Simulation summary

## V_O–N complex near the a-Al2O3/a-In3GaZn2O8 interface, 5.2 Å deep in a-Al2O3, measured from interface 1
HISS results
remark: one site in one model; the same calculation in HSE06 missed its lab check
defect level (+1/0) above EV of a-In3GaZn2O8: 1.90 eV
defect level (0/-1) above EV of a-In3GaZn2O8: 2.60 eV

## an O vacancy near the interface of amorphous HfO2 on amorphous In3GaZn2O8, 0.4 Å into the amorphous HfO2 from interface 1, at a site bonded to 2 Hf + 1 In + 1 Zn
r²SCAN results
remark: one site in one model; a metastable level in HSE06; the same calculation in HSE06 missed its lab check
defect level (+1/0) above EV of a-In3GaZn2O8: 0.88 eV